First-principles data

Within scalar-relativistic LDA, an isolated neutral Se–Ir atom pair (lowest-energy electronic solution found, classical scattering integral over the repulsive part of the pair potential, energy as ECM) (remark: not checked against measurements) is found to have a momentum-transfer cross section (at 100 eV) of 4.65 Å², a momentum-transfer cross section (at 300 eV) of 3.11 Å², a momentum-transfer cross section (at 1000 eV) of 1.77 Å² and a momentum-transfer cross section (at 3000 eV) of 0.988 Å².

Within DFT (r2SCAN), an O atom (neighbours Ga at 1.83 Å (which has 5 O), Ga at 1.86 Å (4 O), In at 2.37 Å (3 O); 3.74 Å from the defect) at an O vacancy holding one H (charge -1; as H on metal; the missing O was bonded to 1 In and 3 Ga; nearest metals In at 2.0 Å, Ga at 2.1 Å, Ga at 2.2 Å, Ga at 2.4 Å and Ga at 3.2 Å) in a-In-Ga-O (cation ratio In:Ga = 1:2) (remark: not checked against measurements; a learned potential made the glass; metals trap two of the electrons, and in HSE06 such forms are almost never as stable as charge +1; without the cell's charged background, about 0.2 eV higher per unit of positive charge; with the core hole its sign may differ) is found to have an initial-state O 1s binding-energy shift (relative to its element's mean in the defect-free film) of -0.25 eV and an initial-state O 1s binding-energy shift (relative to the same atom without the defect) of -0.42 eV.

Within RPBE on r2SCAN+rVV10 geometries, one ruthenium atom on free-standing monolayer 1H-MoS2 with a vacancy of one molybdenum and three of its sulfur neighbours (cut from the upper face) (remark: not checked against measurements; assumes that the spin changes freely; leaving the opening costs more) is found to have a barrier to pass through the sheet from where it lands (from above) of 0.94 eV.

An In atom (bonded to 6 O; 3.66 Å from the defect) (the lower in coupling of 2 such) at an O vacancy holding two H (charge 0; as two H on metals; the missing O was bonded to 4 In; nearest metals In at 2.1 Å, In at 2.2 Å, In at 2.3 Å, In at 2.3 Å and In at 3.4 Å) in amorphous oxide with a metal composition of In:Ga:Zn = 10:1:1 was studied in HSE06 on r2SCAN geometries (remark: such values missed their lab check, which had only other elements; a learned potential made the glass), where its quadrupole coupling C_Q of ¹¹⁵In equals -202 MHz.

Within DFT (LDA), perovskite SrTiO3 with 4 Sr replaced by Ca in a supercell of 8 formula units (one quasi-random cell, (001) film at +2% biaxial strain, space group Pm, pseudocubic axes a ≤ b, single domain at 0 K and fixed strain) (remark: the same calculation in r2SCAN+rVV10 missed its lab check; the perovskite cell's tilts and polarity may come from its cation order; for one orientation of the dopants; the cell is polar, so this may be a frozen ferroelectric's response; omits the quantum motion that keeps real SrTiO3 non-polar) is found to have a mean static permittivity of 63.3, a static permittivity normal to the film of 60.7, a static permittivity along a of 34.4, a static permittivity along b of 94.9 and a static permittivity along c of 60.7.

the reaction Mo((CH3)3CN)2(N(CH3)2)2* → Mo((CH3)3CN)(N(CH3)2)2* + (CH3)3CN* on Si-terminated hexagonal MoSi2(10-11) was studied in harmonic transition-state theory on RPBE//rev-vdW-DF2 (remark: the saddle has no imaginary mode on a rigid slab; the reactant is unbound in this method, so this means little), where its log10 of the forward rate constant in s⁻¹ (200 °C) equals 2.2, its log10 of the forward rate constant in s⁻¹ (300 °C) equals 4.0 and its log10 of the forward rate constant in s⁻¹ (400 °C) equals 5.2.

C49 ZrSi2 ((011)-oriented single crystal, current in the (011) plane at 90° to [100], completely diffuse boundary scattering at the surfaces) was studied in r2SCAN + a Boltzmann size-effect model (remark: not checked against measurements; its bulk resistivity comes from a calculation that missed its lab check), where its square-wire resistivity at 295 K (5 nm wide) equals 118 μΩ cm, its square-wire resistivity at 295 K (10 nm wide) equals 75.1 μΩ cm and its square-wire resistivity at 295 K (20 nm wide) equals 53.3 μΩ cm.

Within LC-ωPBE-D3(BJ)/SMD//B3LYP-D4, the NH2OH + Si(NH2)(NHSiH3)3 reaction yielding NH3 + Si(ONH2)(NHSiH3)3 in water (un-ionized molecules at 1 M in pure water, without explicit solvation) (remark: checked against only a few measurements) is found to have a Gibbs energy of reaction at 25 °C of -35.3 kJ/mol.

Ta_Mo–V_Se complex in free-standing monolayer 2H-MoSe2 was studied in rev-vdW-DF2 (remark: a lower bound, as the guest's own compounds aren't counted; not checked against measurements), where its formation energy when neutral (Mo-rich, with Ta from bcc Ta) equals 1.49 eV and its formation energy when neutral (Se-rich, with Ta from bcc Ta) equals 0.56 eV.

One impact of a neutral 35 eV Ar atom on fluorinated monoclinic HfO2(-111) surface with 18.3 F atoms per nm² (incident along the normal, aimed at a point 0.1 Å from the highest Hf atom, on a line that passes 0.54 Å from F 1.8 Å above the top and 0.10 Å from Hf at the top, slab at 0 K) was studied in RPBE on r2SCAN geometries (remark: not checked against measurements; one trajectory, not a mean), where its lasting energy change (of the relaxed slab and whatever left it, at rest, over the untouched slab and the free projectile) equals 1.62 eV.

The etch reaction MgF2(s) + CH3OH(g) → MgF(OCH3)(g) + HF(g) of bulk solid phase of MgF2 (space group P42/mnm) was studied in rev-vdW-DF2//r2SCAN+rVV10 (remark: only r2SCAN+rVV10 has a lab check's verdict), where its overall reaction energy per atom removed equals 4.48 eV.

Within RPBE//rev-vdW-DF2, *CH3C(O)CH2O → *CH2C(O)CH2O + *H over Cu(111) (remark: not checked against measurements) is found to have a reaction energy (each species adsorbed separately) of 0.96 eV.

Mg5In2 (space group Ibam) (r2SCAN structure, axes c < a < b) was studied in HSE06 + Boltzmann transport with a constant mean free path (remark: the same calculation in r2SCAN missed its lab check), where its apparent carrier density from the size of the mean Hall coefficient at 295 K equals 7.90 ×10²² cm⁻³ and its Hall mobility at 295 K per nm of mean free path equals 0.496 cm²/(V s).

Within r2SCAN+rVV10, a surface Ru atom (bonded to 9 Ru, and to N of the adsorbate; 0.2 Å above the adsorbate-free surface's top heavy atom; one of 3 alike) beside intact adsorbed ZrCp(NMe2)3 on bare Ru(0001) slab (at a coverage of 0.99/nm²) is found to have a shortest bond length Ru-Ru of 2.65 Å, a longest bond length Ru-Ru of 2.84 Å and a bond length Ru-N (to the adsorbate) of 2.20 Å.

The etch step *MoO2F + *F → MoO2F2(g) (the Mo is an adatom, and takes F from the terrace) on Mo(110) with 0.9 F per nm² on its terrace (1.12 nm² cell) was studied in r2SCAN+rVV10 (remark: not checked against measurements), where its reaction energy (to the separated products) equals 4.90 eV, its reaction energy (to the adsorbed products, before desorption) equals 0.58 eV, its desorption energy of the gaseous product equals 4.32 eV, its reaction energy (to the adsorbed product in its lowest form found) equals 0.35 eV and its desorption energy of the gaseous product (from its lowest adsorbed form found) equals 4.54 eV.

the aqueous cleavage of the Si-Cl bond of Si(OSiH3)2(OH)-Cl (a cluster model of SiO2 with leftover Cl) by HF2⁻ (3 further explicit waters, etchant at 1 mol/L, direct path with no adduct) was studied in r2SCAN-D4/SMD//B3LYP-D4 (remark: this method missed its lab check; the change with temperature is unreliable), where its log10 of the Eyring rate per bond in s⁻¹ (80 °C, 1 mol/L of etchant) equals 6.1.

Interstitial C in alpha-quartz SiO2 (space group P3221) (net spin 1 μB at charge +1 and 0 μB at charge 0) was studied in hybrid DFT (HSE06) (remark: one charge is never the lowest (negative U); the same atoms are lower as another defect; such energies were too low in their lab check), where its vertical emission energy if radiative (electron capture at charge +1) equals 3.96 eV, its vertical photoionization energy (electron release from charge 0) equals 6.46 eV, its vertical emission energy if radiative (hole capture at charge 0) equals 1.36 eV and its vertical photoionization energy (hole release from charge +1) equals 3.86 eV.

Within r2SCAN-D4//ωB97X-D3(BJ), the splitting of a free GeH3Cl molecule into neutral GeH2Cl and H fragments (remark: not checked against measurements) is found to have a bond dissociation energy at 0 K of 3.38 eV.

fragmentation of a free AsO molecule into atomic arsenic and the O⁻ anion upon electron capture was studied in B2GP-PLYP-D3(BJ)//ωB97X-D3(BJ) (remark: not checked against measurements), where its thermochemical threshold energy at 0 K equals 3.54 eV.

Within ωB97M-V//r2SCAN+rVV10, the reaction Hf* + 4 CH3OH(g) → Hf vacancy holding 4 H + Hf(OCH3)4(g) at a top Hf atom (originally bonded to 6 O) on clean (-111)-oriented slab of monoclinic HfO2 (cell area 1.31 nm²) (remark: r2SCAN+rVV10 missed its lab check on which materials etch) is found to have an overall reaction energy per atom removed of -0.44 eV.

gaseous MoH2F2 (name: difluorodihydridomolybdenum) was studied in binary-encounter-Bethe (BEB) theory on Hartree-Fock orbitals with an ωB97M-V threshold (remark: not checked against measurements; Hartree-Fock's electronic state may differ from DFT's; a ground state's spin is unsure), where its electron-impact ionization rate coefficient (Maxwellian electrons, kT = 2 eV) equals 8.2e-17 m³/s, its electron-impact ionization rate coefficient (Maxwellian electrons, kT = 3 eV) equals 7.8e-16 m³/s, its electron-impact ionization rate coefficient (Maxwellian electrons, kT = 5 eV) equals 6.1e-15 m³/s and its electron-impact ionization rate coefficient (Maxwellian electrons, kT = 10 eV) equals 3.8e-14 m³/s.

A Ga atom (neighbours O at 1.84, 1.86 and 1.87 Å; H at 1.57 Å; nearest metal Zn at 3.14 Å; 1.57 Å from the defect) at an O vacancy holding one H (charge -1; as H on metal; the missing O was bonded to 2 In, 1 Ga and 1 Zn; nearest metals Zn at 2.1 Å, Ga at 2.2 Å, In at 2.6 Å, Ga at 3.2 Å and In at 3.2 Å) in amorphous InGaZnO4 of low density (4.75 g/cm³) was studied in DFT (r2SCAN) (remark: not checked against measurements; a learned potential made the glass; it may ionize in a larger cell; metals trap two of the electrons, and in HSE06 such forms are almost never as stable as charge +1; includes a lasting rearrangement of the glass; without the cell's charged background, about 0.2 eV higher per unit of positive charge; with the core hole its sign may differ), where its initial-state Ga 1s binding-energy shift (relative to its element's mean in the defect-free film) equals 0.00 eV and its initial-state Ga 1s binding-energy shift (relative to the same atom without the defect) equals -0.07 eV.

Within r2SCAN-D4/SMD//B3LYP-D4 with no outer waters, the aqueous equilibrium [Zr(OH)4(H2O)2] + C10H16N2O8 ⇌ [Zr(C10H12N2O8)(H2O)2] + 4 H2O (ligand, in any protonation state: ethylenediaminetetraacetate) (remark: not checked against measurements, and ωB97M-V/SMD's mean absolute error on binding constants is 8.1 log units) is found to have a log10 of the equilibrium constant at 25 °C of 31.9.

Within optB88-vdW//rev-vdW-DF2, CH3C on IrAl(110) with mixed Al/Ir termination (A = 1.02 nm²) (remark: not checked against measurements) is found to have a mean formation energy per adsorbate (9.8 per nm², against CH4(g) and H2(g)) of 2.55 eV.

Within LAK on r2SCAN geometries, an O atom (neighbours Ga at 1.86 Å (which has 4 O), Zn at 2.03 Å (4 O), Zn at 2.06 Å (4 O), Zn at 2.12 Å (4 O); 2.32 Å from the defect) at interstitial H (charge 0; as H on metal; nearest metals Zn at 1.8 Å, Zn at 1.8 Å, Zn at 2.1 Å, Zn at 2.4 Å and Ga at 3.0 Å) in amorphous oxide with a metal composition of In:Ga:Zn = 1:3:6 (remark: a learned potential made the glass; the structure isn't a minimum in HSE06; this form is never the stable one in HSE06) is found to have a net s spin on the atom (in its PAW sphere) of 0.004 electrons and a net p spin on the atom (in its PAW sphere) of 0.082 electrons.

Within DFT (r2SCAN), the complex formed by hydrogen at an interstitial site and a scandium monovacancy (H(i)–V(Sc)) in cubic Sc2O3 (charge -2, on the Sc site with 6 O at 2.08 to 2.16 Å, atom: Sc with 6 O at 1.99 to 2.22 Å, 3.2 Å from the defect) is found to have a Bader charge of Sc (ground state) of 2.07 e and a change in the Bader charge of Sc (from the perfect crystal) of -0.01 e.

Within TASK on r2SCAN geometries, Sn-doped InAs (F-43m, 5.6×10²⁰ cm⁻³, 3.12% of In sites substituted) (neutral dopants in a periodic supercell, lattice constants fixed at the undoped r2SCAN+rVV10 values, without SOC) (remark: the same calculation in HSE06 missed its lab check) is found to have a rise of the absorption edge (undoped host with as many electrons in rigid bands) of 1.381 eV, an optical effective mass (undoped host with as many electrons in rigid bands) of 0.263 m_e and a unscreened plasma energy (undoped host with as many electrons in rigid bands) of 1.71 eV.

Within r2SCAN-D4/SMD//B3LYP-D4 with no outer waters and a literature proton hydration energy, the aqueous equilibrium [Pb(C3H4N2)(H2O)4]²⁺ ⇌ [Pb(C3H4N2)(OH)(H2O)2]⁺ + H2O + H⁺ (ligand, in any protonation state: pyrazole) (remark: the same calculation in ωB97M-V/SMD missed its lab check; the method's mean absolute error on like measurements is 4.0 log units) is found to have a pKa at 25 °C of 3.9.

Within DD-r2SCAN, platinum replacing gallium (Pt(Ga)) in beta-Ga2O3 (space group C2/m) (at the Ga site with 6 O neighbors (average distance 2.00 Å), spin moment 1 μB in the 0 charge state and 0 μB in the -1 charge state) (remark: a lower electronic state was found; such values missed their lab check) is found to have a vertical photoionization energy (electron release from charge -1) of 2.30 eV.

Within DFT (r2SCAN), a free-standing 1.24 nm thick (100) film of CoSi2 (space group Fm-3m) (thickness 9 atomic layers, two Si-terminated surfaces, plus an ordered top-side N adlayer, areal density 7.1 at./nm², T = 300 K, I ∥ [001]) (remark: not checked against measurements) is found to have a ballistic conductance per width of 9.42 G₀/nm, a ballistic conductance per cross-sectional area of 0.589 ×10¹⁵ S/m², a ratio to the bulk's ballistic conductance per area of 0.743, a ratio to the bulk's conductivity (at the same constant relaxation time) of 0.614 and a ratio to the clean film's ballistic conductance (along the same crystal direction) of 0.644.

Within PBEsol (partly with r2SCAN force constants) + T-matrix and Boltzmann transport, a vacancy on O's site in alpha-Al2O3 (space group R-3c) (neutral, averaged over directions) (remark: the same calculation in r2SCAN missed its lab check; a lower structure may have been missed; this charge state may not be the stable one) is found to have a lattice thermal conductivity at 300 K (1e17 defects/cm³) of 36.5 W/(m K), a lattice thermal conductivity at 300 K (1e18 defects/cm³) of 36.4 W/(m K), a lattice thermal conductivity at 300 K (1e19 defects/cm³) of 36.0 W/(m K), a lattice thermal conductivity at 300 K (1e20 defects/cm³) of 32.7 W/(m K) and a lattice thermal conductivity at 300 K (1e21 defects/cm³) of 21.6 W/(m K).

Within rev-vdW-DF2, CH adsorbed on Rh(111) already carrying 3.0 CHC adsorbates per square nanometre (A = 1.01 nm²) (remark: this method missed its lab check on clean surfaces) is found to have a formation energy (against CH4(g) and H2(g)) of 0.76 eV and a change in adsorption energy from the clean surface (positive if weaker) of 0.17 eV.